DFT results

r2SCAN+rVV10 predicts that Mo dopant at the coincidence-site-lattice interface between Ru(0001) and two stacked graphene sheets (most stable site, one solute atom per 0.82 nm², matched at 13:16 surface cells, rotated by 13.9°, graphene strained by -1% and -1%) (remark: an idealized interface, with no sites tried inside the graphene) has a r_min(Mo–Ru) measured from the solute of 2.57 Å, a net atomic charge of the Mo solute (Bader) of 0.92 e and a Voronoi cell volume of the Mo solute of 13.4 Å^3.